Computed values

Task: estimate the r2SCAN meta-GGA result for rocksalt RuH.
Answer: plasma frequency 8.81 eV, RMS Fermi velocity 6.53 ×10⁵ m/s and resistivity–mean free path product (ρλ) 4.26 ×10⁻¹⁶ Ω m²

Q: What does r2SCAN meta-GGA give for Li2MnTiSe4 [P2/m]?
A: The plasma frequency is 1.33 eV, the RMS Fermi velocity is 2.97 ×10⁵ m/s, the resistivity–mean free path product (ρλ) is 84.9 ×10⁻¹⁶ Ω m², the ħω_p,min is 0.89 eV, the maximum plasma frequency is 1.58 eV and the electrical resistivity times electron mean free path (ρ·λ) for transport along the best axis is 60.9 ×10⁻¹⁶ Ω m².

Task: estimate the r2SCAN meta-GGA result for HfTiCAs [No. 164].
Answer: plasma frequency 4.02 eV, RMS Fermi velocity 3.76 ×10⁵ m/s, resistivity–mean free path product (ρλ) 12.2 ×10⁻¹⁶ Ω m², ħω_p,min 2.58 eV, maximum plasma frequency 4.58 eV and electrical resistivity times electron mean free path (ρ·λ) for transport along the best axis 9.56 ×10⁻¹⁶ Ω m²

Q: What does r2SCAN meta-GGA give for Sc3TaFe8 [No. 156]?
A: The plasma frequency is 2.17 eV, the RMS Fermi velocity is 2.96 ×10⁵ m/s, the resistivity–mean free path product (ρλ) is 34.4 ×10⁻¹⁶ Ω m², the ħω_p,min is 2.07 eV, the maximum plasma frequency is 2.22 eV and the electrical resistivity times electron mean free path (ρ·λ) for transport along the best axis is 33.0 ×10⁻¹⁶ Ω m².

Q: What does r2SCAN meta-GGA give for BaRh2Sn2 [No. 139]?
A: The plasma frequency is 3.45 eV, the RMS Fermi velocity is 5.82 ×10⁵ m/s, the resistivity–mean free path product (ρλ) is 25.6 ×10⁻¹⁶ Ω m², the ħω_p,min is 3.07 eV, the maximum plasma frequency is 4.12 eV and the electrical resistivity times electron mean free path (ρ·λ) for transport along the best axis is 22.1 ×10⁻¹⁶ Ω m².

Task: estimate the r2SCAN meta-GGA result for BaInAl [No. 12].
Answer: plasma frequency 2.02 eV, RMS Fermi velocity 5.90 ×10⁵ m/s, resistivity–mean free path product (ρλ) 76.4 ×10⁻¹⁶ Ω m², ħω_p,min 1.56 eV, maximum plasma frequency 2.51 eV and electrical resistivity times electron mean free path (ρ·λ) for transport along the best axis 52.7 ×10⁻¹⁶ Ω m²

Q: What does r2SCAN meta-GGA give for VW4Cr3 [No. 123]?
A: The plasma frequency is 5.23 eV, the RMS Fermi velocity is 5.12 ×10⁵ m/s, the resistivity–mean free path product (ρλ) is 10.3 ×10⁻¹⁶ Ω m², the ħω_p,min is 4.85 eV, the maximum plasma frequency is 5.41 eV and the electrical resistivity times electron mean free path (ρ·λ) for transport along the best axis is 9.82 ×10⁻¹⁶ Ω m².

Task: estimate the r2SCAN meta-GGA result for V6Mo5Ru [No. 71].
Answer: plasma frequency 6.42 eV, RMS Fermi velocity 6.36 ×10⁵ m/s, resistivity–mean free path product (ρλ) 7.99 ×10⁻¹⁶ Ω m², ħω_p,min 6.07 eV, maximum plasma frequency 6.83 eV and electrical resistivity times electron mean free path (ρ·λ) for transport along the best axis 7.25 ×10⁻¹⁶ Ω m²

Task: estimate the r2SCAN meta-GGA result for Ca2YRh4Sb3 [No. 115].
Answer: plasma frequency 2.59 eV, RMS Fermi velocity 3.62 ×10⁵ m/s, resistivity–mean free path product (ρλ) 27.9 ×10⁻¹⁶ Ω m², ħω_p,min 2.45 eV, maximum plasma frequency 2.85 eV and electrical resistivity times electron mean free path (ρ·λ) for transport along the best axis 24.6 ×10⁻¹⁶ Ω m²

Task: estimate the r2SCAN+rVV10 result for K2AgCl3F [Immm].
Answer: plasma frequency 1.92 eV, RMS Fermi velocity 3.33 ×10⁵ m/s, resistivity–mean free path product (ρλ) 51.5 ×10⁻¹⁶ Ω m², ħω_p,min 0.38 eV, maximum plasma frequency 2.68 eV and electrical resistivity times electron mean free path (ρ·λ) for transport along the best axis 31.0 ×10⁻¹⁶ Ω m²

Task: estimate the r2SCAN meta-GGA result for Ta4C2PS [P-6m2].
Answer: plasma frequency 5.03 eV, RMS Fermi velocity 6.52 ×10⁵ m/s, resistivity–mean free path product (ρλ) 13.6 ×10⁻¹⁶ Ω m², ħω_p,min 3.54 eV, maximum plasma frequency 5.63 eV and electrical resistivity times electron mean free path (ρ·λ) for transport along the best axis 10.9 ×10⁻¹⁶ Ω m²

Q: What does r2SCAN meta-GGA give for ReIr2 [No. 63]?
A: The plasma frequency is 5.93 eV, the RMS Fermi velocity is 6.15 ×10⁵ m/s, the resistivity–mean free path product (ρλ) is 9.17 ×10⁻¹⁶ Ω m², the ħω_p,min is 3.97 eV, the maximum plasma frequency is 7.53 eV and the electrical resistivity times electron mean free path (ρ·λ) for transport along the best axis is 6.12 ×10⁻¹⁶ Ω m².